r2SCAN+rVV10 predicts that the reaction O-Mo(NtBu)2(NMe2)* + H2O + H2O → O-Mo(NtBu)2(OH)* + HNMe2 + H2O (co-reactant's ligand exchange; following O-H* + Mo(NtBu)2(NMe2)2 → O-Mo(NtBu)2(NMe2)* + HNMe2; the grafted Mo is bonded to one O of the surface) on α-cristobalite SiO2(101) with 4.9 single silanols per nm² (1.63 nm² cell) has a ZPE shift of the forward reaction barrier, from the adsorbed state of -0.07 eV, a zero-point energy correction to the transition-state energy relative to the separated reactants of 0.12 eV, a zero-point correction to the co-adsorption energy of both molecules before reaction of 0.19 eV and a zero-point vibrational energy (ZPVE) correction to the reaction energy between separated reactants and separated products of 0.06 eV. r2SCAN+rVV10 predicts that the reaction Ge2H6(g) → Ge2H5* + H* (dissociative adsorption) at neighbouring atoms of two dimers in one row (bare Si and bare Si) on clean Si(001)-2×1 (2.36 nm² cell) has a ZPE shift of the forward reaction barrier, from the adsorbed state of -0.05 eV, a zero-point energy correction to the transition-state energy relative to the separated reactants of -0.04 eV, a zero-point energy correction to the adsorption energy before reaction of 0.01 eV and a zero-point vibrational energy (ZPVE) correction to the reaction energy of the product relative to the separated reactants of 0.03 eV.